Calculated properties

r2SCAN+rVV10 gives C14H16 (space group P-1) a valence-band separation E_v1 − E_v2 of 0.06 eV.